DFT results

r2SCAN meta-GGA run on Gd2Ni2Zn (Immm) finished: mean atomic volume = 18.5 Å³/atom
r2SCAN+U+rVV10 run on rutile MoO2 (P42/mnm), (301) surface finished: specific surface energy = 1.77 J/m2
r2SCAN meta-GGA run on Fe5Co4Ge (R-3m) finished: largest site-resolved magnetic moment = 2.98 Bohr magnetons, magnetic polarization J = 2.04 T, abs((N_↑ − N_↓)/(N_↑ + N_↓)) at EF = 41 %, energy advantage of parallel spin alignment over the best alternative arrangement = 51 meV per magnetic atom
HSE06 hybrid DFT run on ordered Sc0.25Al0.75N (Pm) finished: theoretical minimum direct energy gap = 5.09 eV
r2SCAN meta-GGA run on YRhGe2 (Immm) finished: net magnetic moment μ = 0.00 μ_B/atom
r2SCAN meta-GGA run on Li3ScO3 (P-31m) finished: E_form = -2.60 eV per atom
r2SCAN+rVV10 run on CaGeI4 (C2/m) finished: net magnetic moment μ = 0.00 μ_B/atom
r2SCAN meta-GGA run on Na3Cu2H6 (I4/mmm) finished: shear modulus = 33 GPa, E = 79 GPa
band alignment (HSE06, as a correction to r2SCAN+U+rVV10) run on Sr2NiMoO6 (I4/m), (100) surface (remark: about 0.6 eV less on a face of like energy) finished: lower of the HSE06 electron and hole injection barriers from GaAs = 0.33 eV
r2SCAN meta-GGA run on Ac2S3 (Pnma) finished: ρ = 6.54 g/cm3, energy above the convex hull of competing phases = -76 meV atom⁻¹, crystal binding energy relative to isolated atoms = 5.72 eV per atom [expt.: Ac2S3 (cubic Ce2S3 type, I-43d): density 6.75 g/cm³ (X-ray density from lattice constants, X-ray diffraction)]
r2SCAN meta-GGA run on Ba3Ge2B6O16 (P-1) finished: ρ = 4.54 g/cm3, energy above the convex hull of competing phases = -14 meV atom⁻¹, crystal binding energy relative to isolated atoms = 6.26 eV per atom
r2SCAN meta-GGA run on Ti2PtN (Cmcm), neutral N vacancy defect, N-rich growth conditions finished: energy of formation = 4.11 eV